Computed values

Q: What does PBEsol give for PtNi3GeSi3 (Pm)?
A: The cell length a is 5.245 Å, the unit cell dimension b is 3.446 Å, the c is 5.737 Å, the density is 8.458 g/cm^3, the mean distance to the closest neighbouring atom is 2.317 Å and the lattice parameter β (conventional cell) is 90.37 degrees.